Relaxed structures from a DFT study of these cases:
- a Si vacancy with added 3 H near the interface of pseudomorphic Si0.75Ge0.25 on Si(001)
- a Si vacancy near the interface of pseudomorphic Si0.75Ge0.25 on Si(001)

They can include metastable forms and reference structures, such as a clean host or a free molecule. Learned potentials proposed many of the starting structures, and made any amorphous part.

A periodic cell (Ge30H3Si209, charge -1), relaxed in HSE06:
242
Lattice="12.174 0 0 0 12.174 0 0 0 32.9198" pbc="T T T"
Si 7.913 0.598 0.686
Si 11.562 1.855 0.692
Si 3.035 3.031 0.71
Si 6.677 4.288 0.688
Ge 10.342 5.475 0.713
Si 1.828 6.684 0.708
Si 5.467 7.926 0.707
Ge 9.119 9.135 0.713
Ge 0.628 10.306 0.689
Si 4.268 11.564 0.715
Ge 0.012 0.025 2.087
Si 3.658 1.215 2.079
Ge 7.309 2.444 2.082
Si 10.967 3.632 2.106
Si 2.404 4.849 2.059
Si 6.105 6.11 2.054
Si 9.751 7.309 2.12
Si 1.23 8.477 2.108
Si 4.855 9.738 2.087
Si 8.469 10.979 2.087
Ge 4.247 5.496 3.437
Si 7.91 6.711 3.436
Si 1.864 0.61 3.467
Si 5.467 1.796 3.461
Si 9.162 3.03 3.477
Si 0.601 4.275 3.459
Si 11.581 7.893 3.477
Si 3.039 9.135 3.466
Si 6.668 10.354 3.461
Ge 10.304 11.569 3.498
Si 6.087 0.003 4.839
Si 3.609 7.319 4.841
Si 7.294 8.517 4.788
Si 10.974 9.708 4.829
Si 2.467 10.974 4.824
Si 9.718 1.246 4.896
Ge 1.208 2.434 4.87
Ge 4.868 3.625 4.878
Ge 8.533 4.88 4.854
Si 0.004 6.077 4.857
Si 7.885 0.642 6.224
Si 1.821 6.682 6.225
Ge 5.479 7.883 6.204
Ge 9.135 9.078 6.203
Ge 0.62 10.368 6.224
Si 4.261 11.617 6.2
Si 11.532 1.826 6.272
Si 3.028 3.049 6.287
Si 6.707 4.252 6.265
Si 10.384 5.464 6.253
Si 12.172 0.03 7.644
Si 3.656 1.225 7.62
Si 7.303 2.44 7.622
Si 10.959 3.651 7.641
Si 2.427 4.878 7.625
Si 6.08 6.052 7.625
Si 9.722 7.246 7.621
Si 1.208 8.497 7.584
Ge 4.88 9.786 7.599
Ge 8.54 10.976 7.614
Si 1.832 0.633 8.988
Si 5.476 1.856 8.98
Si 9.127 3.029 8.996
Si 0.613 4.267 9.004
Si 4.262 5.445 8.987
Si 7.904 6.646 8.976
Ge 11.554 7.915 9.007
Ge 3.004 9.143 9.004
Si 6.711 10.353 9.001
Si 10.377 11.575 9.027
Ge 6.116 0.026 10.374
Si 9.731 1.212 10.369
Si 1.253 2.453 10.36
Si 4.868 3.648 10.38
Si 8.49 4.841 10.353
Si 0.026 6.074 10.39
Ge 3.66 7.266 10.412
Ge 7.318 8.502 10.378
Si 10.952 9.762 10.417
Si 2.37 10.99 10.372
Ge 11.59 1.795 11.749
Si 6.693 4.253 11.748
Ge 10.319 5.509 11.742
Si 7.951 0.623 11.785
Si 3.045 3.064 11.755
Si 1.808 6.673 11.798
Si 5.502 7.871 11.797
Si 9.138 9.159 11.785
Si 0.607 10.342 11.773
Ge 4.216 11.582 11.758
Si 3.614 1.253 13.139
Si 7.323 2.448 13.121
Si 1.237 8.524 13.129
Ge 10.954 3.656 13.183
Si 2.445 4.865 13.155
Si 6.112 6.058 13.154
Si 9.697 7.338 13.151
Ge 4.878 9.716 13.178
Si 8.528 10.971 13.156
Si 0.006 12.13 13.168
Si 1.832 0.589 14.503
Ge 5.478 1.831 14.527
Si 9.083 3.071 14.537
Si 0.641 4.268 14.533
Si 4.279 5.471 14.511
Si 7.908 6.701 14.54
Ge 11.556 7.946 14.522
Si 6.729 10.353 14.548
Si 10.351 11.543 14.527
Si 3.022 9.104 14.55
Ge 9.716 1.218 15.909
Ge 1.226 2.42 15.92
Si 4.877 3.684 15.925
Si 8.528 4.885 15.913
Si 3.686 7.284 15.885
Si 7.33 8.536 15.908
Si 10.924 9.761 15.943
Si 2.443 10.964 15.878
Si 6.091 12.151 15.921
Ge 12.165 6.068 15.952
Si 0.619 10.387 17.234
Si 7.883 0.586 17.31
Si 11.549 1.839 17.32
Si 3.077 3.056 17.3
Si 6.702 4.284 17.278
Si 10.278 5.534 17.339
Si 1.893 6.686 17.264
Si 5.499 7.912 17.261
Si 9.14 9.054 17.319
Si 4.258 11.553 17.268
Si 1.344 8.572 18.53
Si 3.666 1.21 18.639
Si 7.298 2.444 18.639
Si 10.929 3.679 18.645
Si 4.895 9.737 18.637
Si 8.531 10.926 18.635
Si 0.001 0 18.65
Si 2.434 4.868 18.662
Si 6.094 6.099 18.657
Si 9.9 7.361 18.765
H 0.126 8.153 19.263
Si 7.963 6.728 19.937
Si 1.838 0.593 20.001
Si 5.482 1.827 20.008
Si 9.113 3.069 20.012
Si 0.607 4.216 20.004
Si 4.263 5.475 20.003
Si 3.077 9.134 20.001
Si 6.712 10.347 20.006
Si 10.328 11.606 20.005
H 11.739 7.035 20.559
H 11.176 8.72 20.561
Si 8.505 4.908 21.346
Si 7.309 8.505 21.349
Si 9.723 1.247 21.363
Si 1.224 2.407 21.363
Si 4.869 3.653 21.368
Si 3.653 7.296 21.365
Si 2.442 10.948 21.365
Si 6.09 12.172 21.363
Si 0.031 5.955 21.457
Si 10.901 9.865 21.457
Si 7.91 0.609 22.731
Si 11.561 1.825 22.727
Si 3.042 3.042 22.726
Si 6.7 4.268 22.719
Si 1.843 6.685 22.748
Si 5.482 7.913 22.717
Si 0.616 10.367 22.747
Si 4.262 11.566 22.726
Si 10.324 5.447 22.752
Si 9.092 9.146 22.756
Si 0.003 0.013 24.104
Si 3.65 1.218 24.088
Si 7.301 2.438 24.085
Si 10.942 3.635 24.11
Si 2.447 4.863 24.103
Si 6.085 6.088 24.084
Si 9.738 7.304 24.085
Si 1.212 8.521 24.089
Si 4.868 9.736 24.083
Si 8.498 10.965 24.114
Si 5.476 1.827 25.447
Si 7.913 6.693 25.446
Si 11.56 7.912 25.45
Si 3.04 9.133 25.444
Si 1.827 0.622 25.459
Si 9.12 3.027 25.463
Si 0.606 4.261 25.451
Si 4.27 5.473 25.457
Si 6.676 10.352 25.464
Si 10.343 11.566 25.455
Si 6.073 0.003 26.818
Si 9.733 1.21 26.825
Si 1.218 2.444 26.82
Si 4.873 3.648 26.814
Si 8.516 4.865 26.81
Si 12.17 6.088 26.811
Si 3.65 7.306 26.804
Si 7.301 8.518 26.808
Si 10.953 9.739 26.811
Si 2.432 10.96 26.807
Si 7.902 0.603 28.177
Si 11.564 1.83 28.176
Si 3.046 3.049 28.175
Si 6.694 4.255 28.176
Si 10.342 5.473 28.169
Si 1.826 6.699 28.167
Si 5.475 7.909 28.164
Si 9.126 9.131 28.17
Si 0.608 10.349 28.167
Si 4.25 11.569 28.177
Si 0.003 0.001 29.529
Si 3.647 1.223 29.538
Si 7.298 2.429 29.538
Si 10.954 3.654 29.54
Si 2.436 4.877 29.53
Si 6.076 6.083 29.528
Si 9.731 7.299 29.524
Si 1.219 8.525 29.527
Si 4.869 9.735 29.522
Si 8.516 10.954 29.535
Si 1.824 0.61 30.896
Si 5.471 1.827 30.904
Si 9.123 3.038 30.894
Si 0.614 4.266 30.891
Si 4.254 5.481 30.9
Si 7.9 6.696 30.882
Si 11.561 7.907 30.874
Si 3.052 9.125 30.888
Si 6.687 10.347 30.89
Si 10.349 11.572 30.884
Si 8.492 4.866 32.236
Si 0.018 6.098 32.244
Si 7.271 8.513 32.242
Si 10.951 9.734 32.218
Si 2.473 10.96 32.239
Si 9.742 1.217 32.259
Si 1.217 2.438 32.255
Si 4.853 3.654 32.264
Si 3.648 7.305 32.267
Si 6.084 12.169 32.259

A periodic cell (Ge30H3Si209, net moment 1 μB), relaxed in HSE06:
242
Lattice="12.174 0 0 0 12.174 0 0 0 32.9198" pbc="T T T"
Si 7.919 0.598 0.687
Si 11.568 1.854 0.693
Si 3.041 3.031 0.711
Si 6.683 4.288 0.689
Ge 10.347 5.474 0.715
Si 1.833 6.683 0.708
Si 5.473 7.927 0.707
Ge 9.124 9.134 0.714
Ge 0.634 10.306 0.69
Si 4.274 11.564 0.716
Ge 0.015 0.024 2.087
Si 3.661 1.214 2.079
Ge 7.312 2.443 2.082
Si 10.971 3.631 2.106
Si 2.407 4.848 2.059
Si 6.108 6.109 2.053
Si 9.754 7.308 2.121
Si 1.233 8.476 2.108
Si 4.858 9.738 2.087
Si 8.472 10.978 2.087
Ge 4.249 5.495 3.436
Si 7.912 6.709 3.435
Si 1.867 0.609 3.466
Si 5.47 1.795 3.46
Si 9.165 3.028 3.476
Si 0.604 4.274 3.459
Si 11.583 7.892 3.476
Si 3.041 9.134 3.465
Si 6.67 10.352 3.46
Ge 10.306 11.568 3.497
Si 6.088 0.001 4.837
Si 3.609 7.317 4.838
Si 7.294 8.514 4.786
Si 10.974 9.706 4.826
Si 2.467 10.972 4.821
Si 9.718 1.244 4.894
Ge 1.208 2.432 4.868
Ge 4.868 3.623 4.876
Ge 8.532 4.877 4.853
Si 0.004 6.075 4.855
Si 7.885 0.639 6.221
Si 1.82 6.679 6.222
Ge 5.478 7.88 6.201
Ge 9.134 9.075 6.2
Ge 0.619 10.366 6.22
Si 4.26 11.615 6.197
Si 11.531 1.824 6.269
Si 3.028 3.047 6.284
Si 6.706 4.249 6.262
Si 10.383 5.462 6.251
Si 12.169 0.026 7.64
Si 3.653 1.222 7.616
Si 7.3 2.436 7.618
Si 10.956 3.648 7.637
Si 2.425 4.875 7.621
Si 6.077 6.048 7.622
Si 9.718 7.243 7.618
Si 1.204 8.494 7.579
Ge 4.877 9.783 7.594
Ge 8.537 10.973 7.61
Si 1.829 0.629 8.983
Si 5.473 1.851 8.975
Si 9.123 3.026 8.992
Si 0.61 4.264 8.998
Si 4.257 5.44 8.983
Si 7.899 6.642 8.972
Ge 11.55 7.912 9.001
Ge 3 9.141 8.996
Si 6.707 10.349 8.995
Si 10.373 11.572 9.021
Si 8.481 4.836 10.348
Ge 6.109 0.019 10.369
Si 9.727 1.208 10.362
Si 1.25 2.451 10.352
Si 4.862 3.641 10.374
Si 0.021 6.072 10.383
Ge 3.652 7.263 10.403
Ge 7.308 8.498 10.373
Si 10.946 9.759 10.41
Si 2.364 10.986 10.365
Ge 11.587 1.792 11.738
Si 6.682 4.248 11.744
Ge 10.312 5.504 11.731
Si 7.944 0.618 11.775
Si 3.041 3.054 11.751
Si 1.803 6.669 11.79
Si 5.49 7.868 11.791
Si 9.13 9.157 11.776
Si 0.6 10.339 11.765
Ge 4.207 11.577 11.752
Si 3.603 1.241 13.14
Si 7.31 2.438 13.11
Si 2.444 4.859 13.142
Si 6.091 6.054 13.147
Si 9.686 7.333 13.136
Si 1.232 8.521 13.12
Si 8.521 10.967 13.148
Ge 10.951 3.653 13.171
Ge 4.857 9.71 13.174
Si 0.004 12.131 13.158
Si 1.823 0.572 14.509
Ge 5.468 1.824 14.522
Si 9.079 3.052 14.515
Si 0.646 4.253 14.515
Si 4.262 5.47 14.516
Si 7.893 6.697 14.52
Ge 11.546 7.941 14.503
Si 6.708 10.362 14.531
Si 10.347 11.552 14.511
Si 3.004 9.098 14.557
Ge 9.71 1.214 15.907
Ge 1.226 2.414 15.915
Si 4.865 3.677 15.916
Si 8.489 4.859 15.874
Ge 0.008 6.065 15.919
Si 3.648 7.279 15.899
Si 7.274 8.529 15.876
Si 10.932 9.767 15.914
Si 2.419 10.943 15.898
Si 6.073 12.145 15.922
Si 10.299 5.422 17.244
Si 9.084 9.147 17.232
Si 7.87 0.592 17.302
Si 11.552 1.825 17.312
Si 3.074 3.046 17.297
Si 6.688 4.27 17.273
Si 1.855 6.681 17.304
Si 5.465 7.915 17.265
Si 0.588 10.362 17.273
Si 4.24 11.545 17.274
Si 9.633 7.269 18.51
Si 3.664 1.207 18.643
Si 7.293 2.442 18.641
Si 6.08 6.093 18.639
Si 1.314 8.558 18.573
Si 4.867 9.733 18.646
Si 12.173 0.002 18.658
Si 10.945 3.651 18.659
Si 2.446 4.856 18.664
Si 8.514 10.95 18.651
H 10.857 7.663 19.243
Si 1.841 0.589 20.007
Si 5.481 1.824 20.012
Si 9.114 3.061 20.01
Si 0.627 4.206 20.012
Si 4.27 5.473 20.014
Si 7.904 6.708 20.001
Si 3.049 9.124 20.026
Si 6.694 10.35 20.009
Si 10.328 11.619 20.011
H 11.998 7.105 20.549
H 11.406 8.81 20.552
Si 6.095 0.002 21.372
Si 9.727 1.253 21.376
Si 1.234 2.399 21.375
Si 4.879 3.65 21.375
Si 8.525 4.888 21.365
Si 3.665 7.295 21.379
Si 7.313 8.532 21.369
Si 2.447 10.953 21.38
Si 0.086 5.963 21.452
Si 10.944 9.888 21.453
Si 7.916 0.611 22.738
Si 11.57 1.828 22.735
Si 3.053 3.041 22.736
Si 6.707 4.265 22.732
Si 10.354 5.475 22.737
Si 5.492 7.915 22.732
Si 9.129 9.141 22.744
Si 4.272 11.567 22.735
Si 1.874 6.677 22.778
Si 0.633 10.387 22.774
Si 0.014 0.026 24.126
Si 3.663 1.219 24.097
Si 7.313 2.438 24.096
Si 10.962 3.652 24.101
Si 2.467 4.855 24.125
Si 6.099 6.088 24.095
Si 9.755 7.309 24.091
Si 1.225 8.524 24.098
Si 4.879 9.74 24.093
Si 8.523 10.963 24.106
Si 1.842 0.628 25.472
Si 5.488 1.828 25.456
Si 9.139 3.039 25.459
Si 0.618 4.263 25.46
Si 4.287 5.473 25.471
Si 7.928 6.696 25.45
Si 11.574 7.916 25.458
Si 3.052 9.135 25.453
Si 6.698 10.35 25.461
Si 10.354 11.57 25.464
Si 6.09 0.002 26.818
Si 9.744 1.219 26.826
Si 1.228 2.448 26.83
Si 4.887 3.648 26.825
Si 8.53 4.868 26.814
Si 0.007 6.09 26.818
Si 3.662 7.307 26.812
Si 7.315 8.52 26.812
Si 10.964 9.741 26.818
Si 2.444 10.962 26.815
Si 7.915 0.608 28.179
Si 11.574 1.831 28.182
Si 3.057 3.052 28.183
Si 6.708 4.257 28.182
Si 10.353 5.475 28.174
Si 1.836 6.701 28.173
Si 5.488 7.911 28.168
Si 9.137 9.132 28.175
Si 0.619 10.351 28.173
Si 4.265 11.569 28.179
Si 0.011 0.001 29.534
Si 3.658 1.223 29.541
Si 7.307 2.43 29.543
Si 10.962 3.655 29.544
Si 2.445 4.879 29.536
Si 6.086 6.085 29.532
Si 9.739 7.3 29.529
Si 1.228 8.526 29.532
Si 4.88 9.736 29.526
Si 8.526 10.958 29.537
Si 1.833 0.61 30.898
Si 5.48 1.828 30.907
Si 9.132 3.039 30.898
Si 0.622 4.266 30.895
Si 4.263 5.483 30.903
Si 7.908 6.697 30.886
Si 11.57 7.908 30.878
Si 3.061 9.126 30.89
Si 6.696 10.349 30.892
Si 10.357 11.573 30.888
Si 8.498 4.866 32.239
Si 0.024 6.098 32.246
Si 7.278 8.514 32.243
Si 10.957 9.734 32.22
Si 2.48 10.96 32.241
Si 9.748 1.217 32.262
Si 1.224 2.438 32.256
Si 4.86 3.654 32.266
Si 3.654 7.306 32.269
Si 6.09 12.17 32.261
